{"compound": "monoclinic NbTiSi4", "space_group": "C2/m, no. 12", "method": "DFT (PBEsol)", "volume [Å³ per atom]": 14}
{"compound": "hexagonal In3AuNi2Y3", "space_group": "P-62m, no. 189", "method": "r2SCAN meta-GGA", "volume [Å³ per atom]": 21}
{"compound": "tetragonal TlLi2AsS4", "space_group": "I-42m, no. 121", "method": "HSE06 hybrid DFT", "volume [Å³ per atom]": 23}
{"compound": "monoclinic In6NSb2PAs2", "space_group": "Cm, no. 8", "method": "DFT (PBEsol)", "volume [Å³ per atom]": 27}
{"compound": "monoclinic Cd2Sr2P3", "space_group": "C2/m, no. 12", "method": "HSE06 hybrid DFT", "volume [Å³ per atom]": 25}
{"compound": "BaFeRhP2", "space_group": "I-4m2", "method": "SevenNet-0 (machine-learned potential)", "volume [Å³ per atom]": 19}
{"compound": "NbV3Cr2Co2", "space_group": "I4mm", "method": "DFT (PBEsol)", "volume [Å³ per atom]": 12}
{"compound": "hexagonal Hf2N2Se", "space_group": "P6_3/mmc, no. 194", "method": "HSE06 hybrid DFT", "volume [Å³ per atom]": 15}
{"compound": "CoCu5Al", "space_group": "R3m", "method": "r2SCAN meta-GGA", "volume [Å³ per atom]": 12}
{"compound": "tetragonal Co4TiGe6", "space_group": "I-42m, no. 121", "method": "r2SCAN meta-GGA", "volume [Å³ per atom]": 14}
{"compound": "tetragonal Ba2Ca2SbBiS", "space_group": "I4mm, no. 107", "method": "DFT-LDA", "volume [Å³ per atom]": 34}
{"compound": "SrRuPb2O6", "space_group": "P21/c", "method": "SevenNet-l3i5 (machine-learned potential)", "volume [Å³ per atom]": 15}
{"compound": "monoclinic GaIn2P2Sb", "space_group": "Cm, no. 8", "method": "PET-OMAD-S (machine-learned potential)", "volume [Å³ per atom]": 26}
{"compound": "orthorhombic ZnMg2O3", "space_group": "Cmmm, no. 65", "method": "r2SCAN+rVV10", "volume [Å³ per atom]": 9}
{"compound": "orthorhombic Cu2Mg5Ca", "space_group": "Immm, no. 71", "method": "r2SCAN meta-GGA", "volume [Å³ per atom]": 22}
{"compound": "tetragonal Al3Fe", "space_group": "P4_2/mnm, no. 136", "method": "PET-OMat-S (machine-learned potential)", "volume [Å³ per atom]": 16}